Computed values

BaTi5N6 (P4/nmm) by r2SCAN, from the optical spectrum → Drude plasma frequency 4.26 eV
Al2GeSe (I-42d), temperature: 300, grain: 20 by r2SCAN+rVV10 → largest principal value of the r2SCAN BTE lattice thermal conductivity tensor at 300 K 25.00 W/mK, isotropic average of the lattice thermal conductivity tensor at 300 K without isotopic disorder (phonon Boltzmann equation, r2SCAN meta-GGA) 26.04 W/mK, r2SCAN BTE 4ph share of heat-carrying phonon scattering at T = 300 K 9.5 %, Λ50 at 300 K (phonon BTE, r2SCAN) 255.2 nm, BTE-calculated LTC along the a axis at 300 K using r2SCAN 25.00 W/mK, r2SCAN lattice thermal conductivity κL in the b direction at 300 K from the phonon Boltzmann equation 25.00 W/mK